| formula | case | functional | remark | result |
|---|---|---|---|---|
| wurtzite Ga$_{0.75}$Sc$_{0.25}$N alloyed with Gd at 2.08% of the cation sites | zero pressure, one Ga$_{35}$Sc$_{12}$GdN$_{48}$ SQS | DFT-LDA | not checked against measurements | kt2 (electromechanical coupling) 8.3 % |
| zinc-blende SiGe | interstitial vanadium atom, chemically ordered alloy, most stable configuration on the diffusion path | DFT (r2SCAN) | not checked against measurements | triply degenerate eigenvalue of the elastic dipole tensor (q = +2, E$_F$ = E$_v$, > 0 for dilatation of the crystal) 5.5 eV |